DFT results

We ran r2SCAN+U+rVV10 on Ag1 Br4 Mn1 Na1 in Imma and found that its magnetic moment is 0.0 μB/atom. We ran r2SCAN+rVV10 shifted to the HSE06 gap on O1 Te2 Y2 in C2/m and found that its nb(589 nm) is 2.87, its refractive index at 589 nm at 5° to the c axis is 3.13 and its n(589 nm) nearly ⊥ bc is 3.34. We ran r2SCAN on La2 O7 Sb1 Y1 in Imma and found that its energy offset between the first and second valence bands is 0.22 eV. We ran r2SCAN+U+rVV10 on CsNaMnCl6 in P312 and found that its energy above the ground-state hull is 85 meV/atom and its ρ is 2.47 g/cm^3. We ran r2SCAN on Ga2 Mo1 Ti3 in Cmmm and found that its second-order elastic constant C44 is 102 GPa, its second-order elastic constant C55 is 110 GPa and its second-order elastic constant C66 is 49.0 GPa. We ran r2SCAN on Y(SH)3 in P63/m and found that its energy above the ground-state hull is 17 meV/atom, its cohesion energy is 3.81 eV atom⁻¹ and its ρ is 2.81 g/cm^3. We ran r2SCAN+U on Br6 Ce1 In3 in P21/c and found that its m(Ce) is 1.01 μ_B. When Bi1 Ni2 Sb1 Sr1 in P21/m is calculated with r2SCAN, the real permittivity ε′ at 633 nm is -2.6 and the imaginary part of the dielectric constant at a wavelength of 633 nm is 8.3. When Fe1 Ga1 Ni1 V1 in I-4m2 is calculated with r2SCAN, the volume is 12 Å3/atom. We ran HSE06 on Na2GaRhO4 in P2/m and found that its calculated energy band gap is 3.4 eV. We ran r2SCAN on Ta1 W7 in P4/mmm and found that its formation energy from the elements is -0.1 eV atom⁻¹. We ran r2SCAN on Cr5 Rb1 Se8 in C2/m and found that its hole mass along an axis tilted 14° from [10−1] is 0.65 m_0, its mh* along b is 2.1 m_0 and its hole mass along an axis tilted 25° from [101] is 9.7 m_0. When Cr1 Mn15 O32 in C2/m is calculated with r2SCAN+U shifted to the HSE06 gap, the calculated offset of the absorption onset above the band gap is 0.32 eV, the photon energy hν at the 10 per micron onset of direct absorption is 4.03 eV, the optical absorption coefficient for vertical transitions at a wavelength of 589 nm is 0.00 per μm and the maximum theoretical PV efficiency for a 0.5-micrometer-thick absorber (direct absorption only) is 8.9 %. We ran r2SCAN+SOC on Ge1 O5 Sr1 Ti1 in C2/c and found that its spin splitting of the valence band is 0.00 meV, its valence-band spin-splitting coefficient α is 0.00 eV Å, its conduction band spin-splitting energy is 0.00 meV and its spin-splitting coefficient α for conduction electrons is 0.00 eV Å. We ran r2SCAN on barium dititanate in C2/m and found that its electron effective mass along b is 0.55 m_0, its conduction-band effective mass 13° off the bc-plane normal is 1.2 m_0 and its electron effective mass me* at 13° from c is 2.3 m_0. We ran r2SCAN+SOC on Ge1 In7 O8 Rh1 in F-43m and found that its Eg (r2SCAN+SOC) is 1.09 eV.